As4HgMg4Zn (space group No. 156), periodic 1/1 multilayer / HSEsol / onset of strong absorption (10 per μm): 1.866 eV / reflectance at 589 nm: 41.20 % / refractive index at 589 nm: 4.373 / extinction coefficient at 589 nm: 0.937 / refractive index at 193 nm: 1.242 / extinction coefficient at 193 nm: 2.623
CaZnP (space group C2/m) / r2SCAN / onset of strong absorption (10 per μm): 2.039 eV / reflectance at 589 nm: 39.30 % / refractive index at 589 nm: 4.271 / extinction coefficient at 589 nm: 0.602 / refractive index at 193 nm: 1.128 / extinction coefficient at 193 nm: 1.885
GaLaTe2 (space group No. 31) / TPSS / onset of strong absorption (10 per μm): 1.651 eV / reflectance at 589 nm: 49.45 % / extinction coefficient at 589 nm: 1.730 / refractive index at 193 nm: 0.902 / extinction coefficient at 193 nm: 2.181
Ga2O8PV (space group No. 81), periodic 1/1 multilayer / HSE06 / onset of strong absorption (10 per μm): 5.547 eV / reflectance at 589 nm: 5.208 % / refractive index at 589 nm: 1.591 / extinction coefficient at 589 nm: 0.000 / refractive index at 193 nm: 1.554 / extinction coefficient at 193 nm: 0.169
Cu2AlGaS4 (space group I-4), 1 + 1 superlattice / HSE06 / onset of strong absorption (10 per μm): 3.728 eV / reflectance at 589 nm: 18.11 % / refractive index at 589 nm: 2.482 / extinction coefficient at 589 nm: 0.000 / refractive index at 193 nm: 2.555 / extinction coefficient at 193 nm: 1.041
AuC4CuRb2 (space group No. 123), periodic 3/3 multilayer / HSE06 / onset of strong absorption (10 per μm): 3.199 eV / reflectance at 589 nm: 11.35 % / refractive index at 589 nm: 2.016 / extinction coefficient at 589 nm: 0.000 / refractive index at 193 nm: 1.287 / extinction coefficient at 193 nm: 0.619
BLiS2 (space group No. 122) / DSH / onset of strong absorption (10 per μm): 5.906 eV / reflectance at 589 nm: 15.24 % / refractive index at 589 nm: 2.280 / extinction coefficient at 589 nm: 0.000 / refractive index at 193 nm: 3.679 / extinction coefficient at 193 nm: 0.628
SrSiO3 (space group Pm-3m) / HSE06 / onset of strong absorption (10 per μm): 8.342 eV / reflectance at 589 nm: 9.202 % / refractive index at 589 nm: 1.871 / extinction coefficient at 589 nm: 0.000 / refractive index at 193 nm: 2.068 / extinction coefficient at 193 nm: 0.088; vs experimental value: SrSiO3 (monoclinic): refractive index 1.599 (at 589 nm, smaller of two listed indices)
BiCaO4Sb (space group No. 8), periodic 1/1 multilayer / r2SCAN / onset of strong absorption (10 per μm): 3.553 eV / reflectance at 589 nm: 16.32 % / refractive index at 589 nm: 2.355 / extinction coefficient at 589 nm: 0.000 / refractive index at 193 nm: 2.204 / extinction coefficient at 193 nm: 1.359
AlGaS2Te (space group No. 25), periodic 2/2 multilayer / HSE06 / onset of strong absorption (10 per μm): 3.595 eV / reflectance at 589 nm: 17.95 % / refractive index at 589 nm: 2.470 / extinction coefficient at 589 nm: 0.000 / refractive index at 193 nm: 2.719 / extinction coefficient at 193 nm: 1.887
K6OSSe (space group No. 156), periodic 1/1 multilayer / HSE06 / onset of strong absorption (10 per μm): 3.900 eV / reflectance at 589 nm: 9.577 % / refractive index at 589 nm: 1.896 / extinction coefficient at 589 nm: 0.000 / refractive index at 193 nm: 2.328 / extinction coefficient at 193 nm: 1.395
Ba2Br2CNP (space group No. 8) / PBEsol / onset of strong absorption (10 per μm): 2.861 eV / reflectance at 589 nm: 16.48 % / refractive index at 589 nm: 2.366 / extinction coefficient at 589 nm: 0.000 / refractive index at 193 nm: 2.096 / extinction coefficient at 193 nm: 0.987
ordered Si0.5Ge0.5 (space group No. 4), periodic 2/2 multilayer / HSE06 / onset of strong absorption (10 per μm): 1.921 eV / reflectance at 589 nm: 51.94 % / refractive index at 589 nm: 5.938 / extinction coefficient at 589 nm: 1.136 / refractive index at 193 nm: 1.102 / extinction coefficient at 193 nm: 2.854
RbKO2 (space group Aem2), 1 + 1 superlattice / rSCAN / onset of strong absorption (10 per μm): 3.640 eV / reflectance at 589 nm: 6.595 % / refractive index at 589 nm: 1.691 / extinction coefficient at 589 nm: 0.000 / refractive index at 193 nm: 1.843 / extinction coefficient at 193 nm: 0.246
Sr2H2O2ClBr (space group P3m1) / DD-RSH-CAM / onset of strong absorption (10 per μm): 8.616 eV / reflectance at 589 nm: 5.426 % / refractive index at 589 nm: 1.607 / extinction coefficient at 589 nm: 0.000 / refractive index at 193 nm: 1.768 / extinction coefficient at 193 nm: 0.000
Ga4Se4TeS (space group Pmm2), 2 + 2 superlattice / B3LYP / onset of strong absorption (10 per μm): 3.666 eV / reflectance at 589 nm: 18.62 % / refractive index at 589 nm: 2.518 / extinction coefficient at 589 nm: 0.000 / refractive index at 193 nm: 2.601 / extinction coefficient at 193 nm: 1.922
Ge2HfO8Ti (space group No. 82), periodic 1/1 multilayer / PBEsol / onset of strong absorption (10 per μm): 2.805 eV / reflectance at 589 nm: 19.41 % / refractive index at 589 nm: 2.575 / extinction coefficient at 589 nm: 0.000 / refractive index at 193 nm: 2.204 / extinction coefficient at 193 nm: 1.282
Mg2C (space group Fm-3m) / r2SCAN / onset of strong absorption (10 per μm): 2.731 eV / reflectance at 589 nm: 27.49 % / refractive index at 589 nm: 3.200 / extinction coefficient at 589 nm: 0.108 / refractive index at 193 nm: 2.397 / extinction coefficient at 193 nm: 1.653
AgCuCdSnSe2S2 (space group P-4), 2 + 2 superlattice / revPBE0 / onset of strong absorption (10 per μm): 1.843 eV / reflectance at 589 nm: 23.73 % / refractive index at 589 nm: 2.799 / extinction coefficient at 589 nm: 0.498 / refractive index at 193 nm: 2.380 / extinction coefficient at 193 nm: 1.208
AgAuO2 (space group No. 10), periodic 1/1 multilayer / r2SCAN / onset of strong absorption (10 per μm): 0.649 eV / reflectance at 589 nm: 37.45 % / refractive index at 589 nm: 3.103 / extinction coefficient at 589 nm: 1.734 / refractive index at 193 nm: 1.729 / extinction coefficient at 193 nm: 1.335
InO4V (space group No. 88) / HSE06 / onset of strong absorption (10 per μm): 4.151 eV / reflectance at 589 nm: 16.24 % / refractive index at 589 nm: 2.350 / extinction coefficient at 589 nm: 0.000 / refractive index at 193 nm: 2.449 / extinction coefficient at 193 nm: 0.917
SSeY (space group No. 59), periodic 2/2 multilayer / r2SCAN-L / onset of strong absorption (10 per μm): 2.948 eV / reflectance at 589 nm: 26.02 % / refractive index at 589 nm: 3.074 / extinction coefficient at 589 nm: 0.150 / refractive index at 193 nm: 1.852 / extinction coefficient at 193 nm: 1.996
CZn2 (space group No. 225) / LDA / onset of strong absorption (10 per μm): 1.598 eV / reflectance at 589 nm: 40.78 % / refractive index at 589 nm: 4.232 / extinction coefficient at 589 nm: 1.100 / refractive index at 193 nm: 2.188 / extinction coefficient at 193 nm: 3.103
Al2BrClSSe (space group No. 6), periodic 1/1 multilayer / TPSS / onset of strong absorption (10 per μm): 4.653 eV / reflectance at 589 nm: 13.34 % / refractive index at 589 nm: 2.151 / extinction coefficient at 589 nm: 0.000 / refractive index at 193 nm: 2.151 / extinction coefficient at 193 nm: 1.556
C3Mg2 (space group No. 12) / HSE06 / onset of strong absorption (10 per μm): 3.519 eV / reflectance at 589 nm: 22.84 % / refractive index at 589 nm: 2.831 / extinction coefficient at 589 nm: 0.000 / refractive index at 193 nm: 1.376 / extinction coefficient at 193 nm: 1.452
Cu4Ge2SSe4Te (space group No. 8), periodic 2/2 multilayer / HSE06 (remark: doubtful: differences from other cells or methods may come from unequal k-meshes, smearings or other settings) / onset of strong absorption (10 per μm): 1.475 eV
BiInO8V2 (space group No. 13), periodic 2/2 multilayer / sX-LDA / onset of strong absorption (10 per μm): 3.530 eV / reflectance at 589 nm: 18.29 % / refractive index at 589 nm: 2.494 / extinction coefficient at 589 nm: 0.000 / refractive index at 193 nm: 2.575 / extinction coefficient at 193 nm: 1.149
KNbO3 (space group No. 99) / PBEsol / onset of strong absorption (10 per μm): 3.023 eV / reflectance at 589 nm: 21.67 % / refractive index at 589 nm: 2.742 / extinction coefficient at 589 nm: 0.000 / refractive index at 193 nm: 1.515 / extinction coefficient at 193 nm: 0.255; vs experimental value: KNbO3 (Amm2): refractive index 2.21 (single crystal)
InKO2 (space group No. 194) / mBJ / onset of strong absorption (10 per μm): 5.132 eV / reflectance at 589 nm: 7.267 % / refractive index at 589 nm: 1.738 / extinction coefficient at 589 nm: 0.000 / refractive index at 193 nm: 1.906 / extinction coefficient at 193 nm: 0.356
ScInN2 (space group Cmmm), 1 + 1 superlattice / SCAN / onset of strong absorption (10 per μm): 3.400 eV / reflectance at 589 nm: 20.14 % / refractive index at 589 nm: 2.628 / extinction coefficient at 589 nm: 0.000 / refractive index at 193 nm: 2.063 / extinction coefficient at 193 nm: 2.096
ordered GeS0.5Te0.5 (space group No. 6) / mTASK / onset of strong absorption (10 per μm): 1.226 eV / reflectance at 589 nm: 36.45 % / extinction coefficient at 589 nm: 0.889 / refractive index at 193 nm: 1.629 / extinction coefficient at 193 nm: 2.274
GeHfO8Zr2 (space group No. 2), periodic 2/2 multilayer / PBEsol / onset of strong absorption (10 per μm): 4.347 eV / reflectance at 589 nm: 16.41 % / refractive index at 589 nm: 2.362 / extinction coefficient at 589 nm: 0.000 / refractive index at 193 nm: 2.740 / extinction coefficient at 193 nm: 1.109